{"compound": "CdHgS2", "system": "(100) film, about 10 Å thick ({110} on the underlying cubic axes), with Te for the outermost S", "method": "sX-LDA", "electron affinity χ [eV]": 4.37}
{"compound": "PtNi5Ga2", "space_group": "I4/mmm, no. 139", "system": "Al dopant on a Ga site (AlGa), 1-in-8 replacement", "method": "r²SCAN", "DOS within ~0.4 eV of EF [states/eV per atom]": 0.619, "spin polarization ratio near the Fermi energy [%]": -52.45, "net spin magnetisation per cell [Bohr magnetons]": 7.877, "largest local magnetic moment (spin contribution) [Bohr magnetons]": 0.468}
{"compound": "Mg2TaN3", "space_group": "C2/m, no. 12", "system": "Mo dopant on a Ta site (MoTa), 1-in-6 replacement", "method": "r2SCAN+D3(BJ)-ATM", "substitution energy E_sub [eV]": 3.13}
{"compound": "LaY2AlO6", "space_group": "Pmn21, no. 31", "system": "Ca dopant on a La site (CaLa), 1-in-4 replacement", "method": "r²SCAN", "substitution energy E_sub [eV]": 3.03}
{"compound": "Cu2CdSiS2Se2", "space_group": "Fmm2, no. 42", "system": "(110) surface plane, 11.1 Å thick film", "method": "MACE-MPA-0 (machine-learned potential)", "surface energy [J m-2]": 0.49}
{"compound": "W2N3 (ditungsten trinitride)", "space_group": "P63/mmc, no. 194", "system": "B dopant on a N site (BN) (3-fold site), 1-in-24 replacement", "method": "rVV10", "substitution energy E_sub [eV]": -3.73}
{"compound": "SiTe (silicon monotelluride)", "space_group": "Cmc21, no. 36", "system": "2D slab, number of layers: 3", "method": "HSE06+D3", "mean nearest-neighbour distance [Å]": 2.445, "vertical distance between the top and bottom atoms [Å]": 19.48, "average interlayer distance d [Å]": 7.518}
{"compound": "Ta4Cr2C3", "space_group": "P3m1, no. 156", "system": "W dopant on a Ta site (WTa) (site 4 of 4), 1-in-16 replacement", "method": "GAM", "DOS within ~0.4 eV of EF [states/eV per atom]": 0.455}
{"compound": "Sc4AsSe4", "space_group": "I4/m, no. 87", "system": "(001) surface plane, 10.8 Å thick film", "method": "r²SCAN", "surface energy [J m-2]": 0.42}
{"compound": "In3AsSb2", "space_group": "P-4m2", "system": "Si substituting for In (site 3 of 4), 1 in 12", "method": "HSE", "remark": "doubtful: it includes the strain energy of another functional's geometry", "substitution energy E_sub [eV]": 1.51}
{"compound": "Cs2NiBrCl5", "space_group": "I4mm, no. 107", "system": "I dopant on a Cl site (ICl) (site 1 of 2), x_I = 5%", "method": "r²SCAN", "remark": "doubtful", "reflectance R at λ = 589 nm [%]": 8.065, "589 nm refractive index": 1.433}
{"compound": "SrAg2Zn", "space_group": "R-3m, no. 166", "system": "(11-20) surface plane, 4.5 Å thick film", "method": "BEEF-vdW", "DOS within ~0.2 eV of EF [states/eV per atom]": 0.313}
{"compound": "PdPtGe", "space_group": "P4/nmm", "system": "(100) surface, 9.6 Å film", "method": "r2SCAN+SOC", "surface energy [J m-2]": 1.35}
{"compound": "Hf4CoBi2", "space_group": "C2/c, no. 15", "system": "Ir dopant on a Co site (IrCo), 1-in-4 replacement", "method": "vdW-DF2", "DOS within ~0.4 eV of EF [states/eV per atom]": 0.759}
{"compound": "Rb2AcOsO6", "space_group": "Fm-3m, no. 225", "system": "(110) surface plane, 12.3 Å thick film", "method": "r²SCAN", "DOS within ~0.2 eV of EF [states/eV per atom]": 0.556}
{"compound": "Zn2TiO4", "space_group": "P4322", "experiment": "Zn2TiO4 (cubic inverse spinel, Fd-3m): optical gap = 3.44 eV (direct Tauc plot, phase assigned within multiphase powder, diffuse reflectance Tauc plot)", "method": "DSH", "calculated largest energy gap near the Fermi level [eV]": 5.525, "calculated occupied-unoccupied gap [eV]": 5.525}